Simulation summary

r2SCAN gives PtAg2KF8 (P-1) a size of the spin moment per silver atom with spin-orbit interaction included of 0.28 Bohr magnetons. r2SCAN predicts that Zn4TaTi (F-43m) has a size of the spin moment per titanium atom with spin-orbit interaction included of 0.76 Bohr magnetons and a size of the spin moment per tantalum atom with spin-orbit interaction included of 0.47 Bohr magnetons. r2SCAN+U predicts that NiSb2O6 (P321) has a size of the spin moment per nickel atom with spin-orbit interaction included of 1.69 Bohr magnetons and a total spin moment (SOC included) of 0.67 μB per formula unit. r2SCAN+U+rVV10 gives NaTlCo2Cl8 (P-1) a size of the spin moment per cobalt atom with spin-orbit interaction included of 2.84 Bohr magnetons and a size of the spin moment per chlorine atom with spin-orbit interaction included of 0.17 Bohr magnetons. r2SCAN gives Ta2Cr3Mn (R-3m) a size of the spin moment per manganese atom with spin-orbit interaction included of 2.30 Bohr magnetons. r2SCAN predicts that BaCm(PO4)2 (C2/c) has an absolute local spin moment on curium including SOC of 5.81 Bohr magnetons and a total spin moment (SOC included) of 5.83 μB per formula unit. r2SCAN+U predicts that NiCoCm2O6 (R-3) has a size of the spin moment per nickel atom with spin-orbit interaction included of 1.55 Bohr magnetons, a size of the spin moment per cobalt atom with spin-orbit interaction included of 1.41 Bohr magnetons, an absolute local spin moment on curium including SOC of 6.19 Bohr magnetons and a total spin moment (SOC included) of 3.00 μB per formula unit. r2SCAN gives PdBa2TeO6 (C2/m) a size of the spin moment per palladium atom with spin-orbit interaction included of 1.21 Bohr magnetons. r2SCAN+U+rVV10 gives MnSrTlCl5 (C2/c) a size of the spin moment per manganese atom with spin-orbit interaction included of 4.35 Bohr magnetons. r2SCAN+rVV10 predicts that ThCe2La3P6 (C2/m) has a size of the spin moment per cerium atom with spin-orbit interaction included of 0.86 Bohr magnetons and a total spin moment (SOC included) of 1.76 μB per formula unit. r2SCAN predicts that RhPtCu2 (R-3m) has a size of the spin moment per rhodium atom with spin-orbit interaction included of 0.40 Bohr magnetons and a total spin moment (SOC included) of 0.52 μB per formula unit. r2SCAN gives IrMn4Ta (F-43m) a size of the spin moment per manganese atom with spin-orbit interaction included of 2.81 Bohr magnetons and a size of the spin moment per iridium atom with spin-orbit interaction included of 0.23 Bohr magnetons.